Calculated properties

| Formula | Symmetry | System | Theory | Remark | Result |
|---|---|---|---|---|---|
| cubic titanium mononitride | Fm-3m | oxygen in an interstitial position, most stable position, O coordination: 4 Ti + 4 N | r2SCAN meta-GGA | - | partial charge on oxygen from Bader analysis -1.12 e; O Bader volume 7.1 Å^3 |
| bare Pt(111) | - | O atom (in C9H9O3Ru; bonded to C; O-C 1.15 Å) of the adsorbed product of the step Ru(dmbd)(CO)3 → C9H9O3Ru* + H* (Ru(dmbd)(CO)3 dissociates at a C-H bond of one of the diene's methyls; dmbd = 2,3-dimethylbutadiene), coverage 0.94 per nm² | r2SCAN on r2SCAN+rVV10 geometries | the program warned about the relaxation's electronic state; the product may have lower forms; a charge-transfer final state, so the main line may lie higher | Bader charge on O in the core-hole state, including the charge of the hole -0.71 e; screening electrons gained by the adsorbate with the core hole (Bader count, which overstates charge transfer) 0.84 |
| (101) surface of α-cristobalite SiO2 with a single-silanol density of 4.9 nm⁻² | - | surface O atom (bonded to H and Si, and to Mo of the adsorbate; donating an H bond to O; 0.3 Å below the adsorbate-free surface's top heavy atom) beside the adsorbed product of the step Mo(CO)6 → Mo(CO)5* + CO, adsorbed at an areal density of 0.61/nm² | r2SCAN on r2SCAN+rVV10 geometries | the product may have lower forms | ground-state q_Bader(O) -1.50 e; Bader charge on O in the core-hole state, including the charge of the hole -0.92 e |
| InGaZnO4 (amorphous, bare surface) | - | surface O atom (bonded to Ga and In, and to Si of the adsorbate; 0.1 Å below the adsorbate-free surface's top heavy atom) beside intact adsorbed trisilylamine, adsorbed at an areal density of 0.86/nm² | r2SCAN on r2SCAN+rVV10 geometries | one small patch, and a learned potential made the glass; at best metastable, as a reacted form is lower | ground-state q_Bader(O) -1.38 e; Bader charge on O in the core-hole state, including the charge of the hole -0.85 e |
| bixbyite indium sesquioxide | - | defect pair of a carbon dopant on an oxygen site and an aluminum dopant on an indium site, charge +2, on the In site with 6 O at 2.13 to 2.23 Å, atom: O with 1 C at 1.29 Å and 2 In at 2.26 to 2.40 Å, 1.3 Å from the defect | r2SCAN meta-GGA | - | O Bader charge q (ground state) -1.29 e; shift in the QTAIM atomic charge of O from its value in the defect-free crystal 0.00 e |
| bare GaAs (110) substrate | - | O atom (bonded to Mo, and to Ga of the surface; one of 2 alike) of intact adsorbed MoO2Cl2, adsorbed at an areal density of 0.74/nm² | r2SCAN on r2SCAN+rVV10 geometries | - | ground-state q_Bader(O) -0.92 e |
| monoclinic HfO2 | P21/c | Zr on Hf's site next to a vacancy of O, charge +2, on the O site with 3 Hf at 2.04 to 2.14 Å | r2SCAN meta-GGA | - | atoms-in-molecules (AIM) charge of one oxygen atom 4.2 Å from the defect's center -1.35 e; atoms-in-molecules (AIM) charge of one hafnium atom 4.4 Å from the defect's center 2.65 e; atoms-in-molecules (AIM) charge of one oxygen atom 4.5 Å from the defect's center -1.33 e; atoms-in-molecules (AIM) charge of one oxygen atom 5.2 Å from the defect's center -1.33 e |
| m-zirconium oxide | - | palladium dopant on a zirconium site, q = 0 | r2SCAN meta-GGA | - | q_Bader(O) for one atom 2.0 Å from the defect center (lower of 2 distinct values at this distance) -1.19 e; mean Bader charge on the 3 O atoms in the higher-valued of 2 groups at 2.0 Å from the defect centre -1.09 e; atoms-in-molecules (AIM) charge of one oxygen atom 2.1 Å from the defect's center -1.21 e; atoms-in-molecules (AIM) charge of one oxygen atom 2.2 Å from the defect's center -1.21 e; atoms-in-molecules (AIM) charge of one oxygen atom 2.9 Å from the defect's center -1.29 e; atoms-in-molecules (AIM) charge of one zirconium atom 3.2 Å from the defect's center 2.66 e |
| Si(100)-(2×1), with one H on each dimer atom | - | O atom (in C2HF3O2; bonded to H and C) of reacted CF3COOH (inserted into a surface Si-Si bond), coverage 0.85 per nm² | r2SCAN on r2SCAN+rVV10 geometries | other products may be lower | ground-state q_Bader(O) -1.17 e; Bader charge on O in the core-hole state, including the charge of the hole -0.77 e; screening electrons gained by the adsorbate with the core hole (Bader count, which overstates charge transfer) 0.23 |
| alpha-Al2O3 | R-3c | interstitial N, charge -1, atom: O with 1 N at 1.50 Å and 2 Al at 1.81 to 1.88 Å, 1.5 Å from the defect | r2SCAN meta-GGA | - | O Bader charge q (ground state) -1.12 e; shift in the QTAIM atomic charge of O from its value in the defect-free crystal 0.55 e |
| (2×2)-O_fcc/Ir(111) at θ_O = 0.25 | - | surface O atom (bonded to Ir, and to Ta of the adsorbate; 0.7 Å above the adsorbate-free surface's top heavy atom) beside intact adsorbed TaCl5, adsorbed at an areal density of 0.98/nm² | r2SCAN on r2SCAN+rVV10 geometries | at best metastable, as a reacted form is lower; a bond of the surface opens | ground-state q_Bader(O) -0.98 e; Bader charge on O in the core-hole state, including the charge of the hole -0.66 e |
| tetragonal zirconium orthosilicate | I41/amd | aluminum dopant on a silicon site, q = -1 | r2SCAN meta-GGA | - | 4-atom average of the O net atomic charge (Bader) at 1.7 Å from the defect center -1.42 e; 2-atom average of the Zr net atomic charge (Bader) at 3.0 Å from the defect center 2.74 e; 4-atom average of the O net atomic charge (Bader) at 3.3 Å from the defect center -1.49 e; 5-atom average of the O net atomic charge (Bader) at 3.5 Å from the defect center -1.49 e; 2-atom average of the Zr net atomic charge (Bader) at 3.6 Å from the defect center 2.74 e; atoms-in-molecules (AIM) charge of one silicon atom 3.6 Å from the defect's center 3.18 e |